[HSE06] Al4PtSi in P4/mmm, tetragonal: mean atomic volume = 17.4 A^3/atom
[SevenNet-l3i5 (machine-learned potential)] Al3Cu3Ir in R3m, rhombohedral: C44 = 51.53 GPa, Poisson's ratio (Voigt–Reuss–Hill average) = 0.332, polycrystalline longitudinal elastic wave velocity v_l = 5.317 km/s, v_t (polycrystal) = 2.667 km/s, Debye temperature derived from elastic moduli = 372.7 K